DFT results

With r²SCAN+rVV10, we obtain for the scandium magnesium titanium antimonide ScMg3TiSb4 (P63/mmc) a heat of formation of -0.5 eV atom⁻¹.